Computed values

| formula | system | theory | remark | solute segregation energy, referenced to a substitutional site in bulk Ru (negative values favour segregation) [eV] |
|---|---|---|---|---|
| Sc at the [1-210](10-12) STGB in hcp Ru (tilt axis [1-210], boundary plane (10-12)) | solute at the most compressed Ru site of the GB, 1 atom per 0.69 nm² | DFT (r2SCAN) | this method missed its lab check | 0.02 |